Calculated properties

Compound; Symmetry; Case; Theory; Result
ordered SrZr0.5Ti0.5O3; C2/m; -; rigid-ion Morse (force field); lowest zone-center optical phonon frequency (negative if imaginary) 20.44 1/cm
Pb2SnZnTe4; Pm; -; DFT (PBEsol); lowest zone-center optical phonon frequency (negative if imaginary) 19.94 1/cm
Ti2PtPdGa2; P-6m2; -; r2SCAN meta-GGA; lowest zone-center optical phonon frequency (negative if imaginary) 85.21 1/cm
GaB2N2P; I-4m2; +1.2% biaxial strain in the (001) plane; r2SCAN meta-GGA; lowest zone-center optical phonon frequency (negative if imaginary) 194.9 1/cm
VMoN; P4/nmm; -; HSE06 hybrid DFT; lowest zone-center optical phonon frequency (negative if imaginary) 128.2 1/cm
ZrAgZnIn; P4mm; -; DFT (PBEsol); lowest zone-center optical phonon frequency (negative if imaginary) 85.89 1/cm
MgAgF3; R-3; -; DFT (PBEsol); "lowest zone-center optical phonon frequency (negative if imaginary) 66.83 1/cm; mean clamped-ion dielectric constant 2.637; long-wavelength refractive index n_∞ averaged over polarisation directions 1.624; signed birefringence (n_ε − n_ω) -0.004"
ordered Zr0.5Ti0.5NbN2; Pmmm; -; SevenNet-l3i5 (machine-learned potential); lowest zone-center optical phonon frequency (negative if imaginary) 72.77 1/cm